{"compound": "Ba2ScBiO6", "space_group": "R-3", "method": "r²SCAN", "remark": "doubtful", "average volume per atom [A^3/atom]": 15}
{"compound": "cubic perovskite SrFeO3", "system": "substitutional indium on the iron site, substituted fraction x = 1/7", "method": "HSE06", "substitutional energy [eV]": 1.1}
{"compound": "Sr2Cu2HfSe5(010) surface", "space_group": "C2/m", "system": "4.0 Å thin film", "method": "optPBE-vdW", "EA [eV]": 3.4}
{"compound": "YZrN2", "space_group": "P4/mmm", "system": "(110) surface, 7.0 Å film", "method": "GGA-PBEsol", "calculated E_gap [eV]": 0.0}
{"compound": "LiLaSn2", "space_group": "Cmcm", "method": "HSE06", "density of states within about 0.2 eV of the Fermi energy [states/eV per atom]": 0.240}
{"compound": "MoP2", "space_group": "Cmc21", "system": "substitutional arsenic on the molybdenum site, 8.33% As doping", "method": "N12", "density of states within about 0.4 eV of the Fermi energy [states/eV per atom]": 0.230}
{"compound": "MgNi2Sb", "space_group": "Fm-3m", "system": "Ge substituting for Sb, 1 in 8", "method": "LDA", "remark": "doubtful: it includes the strain energy of another functional's geometry", "substitutional energy [eV]": -0.2}
{"compound": "VCo2Ga(110) surface", "space_group": "Fm-3m", "system": "4.0 Å thin film", "method": "SevenNet-0 (machine-learned potential)", "surface energy σ [J/m^2]": 1.8}
{"compound": "Pt3CuNiAl3", "space_group": "I4mm", "method": "EAM (force field)", "remark": "doubtful: it relaxed to a cell whose proportions differ from the given one's by over 8%", "average volume per atom [A^3/atom]": 14}
{"compound": "CaV2O5", "space_group": "P21/m", "system": "substitutional scandium on the calcium site, substituted fraction x = 1/4", "method": "PBEsol+DMFT", "max. long-lived d moment (PM state) [μ_B]": 1.214, "largest instantaneous d-electron local moment [μ_B]": 1.723}
{"compound": "K3AgAu2As2", "space_group": "C2/m", "method": "GGA-PBEsol", "reciprocal of the direction-averaged inverse hole effective mass [m_e]": 0.331, "modulus of rigidity (Hill average) [GPa]": 11.33, "Young's modulus (Voigt–Reuss–Hill average) [GPa]": 29.78, "largest normal-mode wavenumber at the simulation cell's Brillouin-zone center [cm^-1]": 234.3, "K3Au3As2–K3Ag3As2 mixing energy (R-3m endmembers as reference) [meV atom⁻¹]": -7.355, "ν_VRH": 0.315}
{"compound": "β-HgS", "system": "substitutional nickel on the mercury site, substituted fraction x = 1/16", "method": "r²SCAN+rVV10", "remark": "doubtful: the run may have ended in a false, metastable or unconverged electronic or spin state", "calculated energy gap between occupied and unoccupied states [eV]": 0.000}
{"compound": "Cu2ZnGeTe4", "space_group": "I-42m", "system": "substitutional chromium on the zinc site, substituted fraction x = 1/4", "method": "GGA-PBEsol", "substitutional energy [eV]": 1.4}
{"compound": "NbMoS4", "space_group": "Pmmn", "system": "free-standing 2D crystal, 2-layer slab", "method": "MS-PBEl", "density of states within about 0.2 eV of the Fermi energy [states/eV per atom]": 0.436}
{"compound": "Al6PAs5(100) surface", "space_group": "C2", "system": "6.0 Å thin film", "method": "HISS", "EA [eV]": 4.9}
{"compound": "Ca2MnBiO6", "space_group": "C2/m", "method": "HSE06", "remark": "not the ground state; doubtful: it includes the strain energy of another functional's geometry", "formation energy per atom [eV/atom]": -2.0}
{"compound": "CaMg8Y3", "space_group": "P3m1", "system": "neutral yttrium-site vacancy (next to 3 Ca, 12 Mg and 1 Y), supercell of 36 atoms", "method": "HSEsol", "density of states within about 0.4 eV of the Fermi energy [states/eV per atom]": 0.722}
{"compound": "SrPd4Ag", "space_group": "F-43m", "method": "LDA", "remark": "doubtful: it includes the strain energy of another functional's geometry", "formation energy per atom [eV/atom]": -0.3}
{"compound": "Hf2TaC2N", "space_group": "P3m1", "method": "GGA-PBEsol", "density of states within about 0.2 eV of the Fermi energy [states/eV per atom]": 0.269, "modulus of rigidity (Hill average) [GPa]": 193.6, "Young's modulus (Voigt–Reuss–Hill average) [GPa]": 473.0, "C11 [GPa]": 531.1, "C12 [GPa]": 145.7, "C13 [GPa]": 173.3}
{"compound": "PdAu4In(100) surface", "space_group": "C2/m", "system": "13.0 Å thin film", "method": "HSE06", "calculated E_gap [eV]": 0.0}
{"compound": "Fe3Al2Si3", "space_group": "P-1", "system": "substitutional tantalum on the aluminum site (13-fold site), substituted fraction x = 1/8", "method": "GGA-PBEsol", "remark": "doubtful: the cell isn't fully relaxed", "substitutional energy [eV]": 1.5}
{"compound": "MnSb2O6", "space_group": "P-31m", "system": "Bi substituting for Sb, 8.33% Bi", "method": "GGA-PBEsol", "remark": "doubtful: the moment doesn't fit the electron count, so bands are partly filled on this k-mesh", "M_tot per cell [μ_B]": 29.87, "largest local magnetic moment (spin contribution) [μ_B]": 4.274}
{"compound": "Sr2ZnPBi(010) surface", "space_group": "P21/m", "system": "4.5 Å thin film", "method": "N12", "EA [eV]": 2.6}
{"compound": "Mo2Re2S5Te3", "space_group": "Pm", "method": "r²SCAN+D3(BJ)", "formation energy per atom [eV/atom]": -0.5}
{"compound": "Mn2CoAl2B2(100) surface", "space_group": "Cmmm", "system": "4.3 Å thin film", "method": "HSE12s", "remark": "doubtful: it includes the strain energy of another functional's geometry", "surface energy σ [J/m^2]": 0.7}
{"compound": "CuAgAl2Te4", "space_group": "I-4", "method": "HSE06", "calculated E_gap [eV]": 2.1}
{"compound": "Cr2Mn", "space_group": "P-3m1", "method": "r²SCAN", "remark": "doubtful: a missing or small moment may come from starting with too little spin, or none", "formation energy per atom [eV/atom]": 0.3}
{"compound": "La5IrGa2(010) surface", "space_group": "Pbam", "system": "18.1 Å thin film", "method": "HSE12s", "calculated E_gap [eV]": 0.0}
{"compound": "Mg3Ag4Al", "space_group": "R-3m", "system": "neutral magnesium-on-aluminum antisite defect, supercell of 32 atoms", "method": "GGA-PBEsol", "density of states within about 0.4 eV of the Fermi energy [states/eV per atom]": 0.270}
{"compound": "Mg2Y3", "space_group": "P4/mmm", "system": "neutral yttrium self-interstitial, supercell of 40 atoms", "method": "r²SCAN+SOC", "density of states within about 0.4 eV of the Fermi energy [states/eV per atom]": 1.094}
{"compound": "BeZn3Se4", "space_group": "P-43m", "method": "AM05+U", "modulus of rigidity (Hill average) [GPa]": 33.99, "Young's modulus (Voigt–Reuss–Hill average) [GPa]": 87.01, "C11 [GPa]": 95.99, "C12 [GPa]": 50.94, "C44 [GPa]": 44.78, "ν_VRH": 0.280}
{"compound": "ZrNbVGe6", "space_group": "P2", "method": "r²SCAN", "density of states within about 0.4 eV of the Fermi energy [states/eV per atom]": 0.333, "Zr2VGe6–Nb2VGe6 mixing energy (C222 endmembers as reference) [meV atom⁻¹]": -3.837}